Simulation summary

[r2SCAN] ordered Mg₀.₅Cd₀.₅ZnZr (Imma): near-Fermi-level density of states (DOS, window half-width ≈ 0.4 eV) = 0.508 states/eV per atom, ω_max(Γ) of the simulation cell = 247.4 cm⁻¹, mixing enthalpy with respect to P4/nmm MgZrZn and P4/nmm CdZrZn = -21.66 meV atom⁻¹
[r2SCAN+rVV10] NiAl2 (Immm): near-Fermi-level density of states (DOS, window half-width ≈ 0.4 eV) = 0.316 states/eV per atom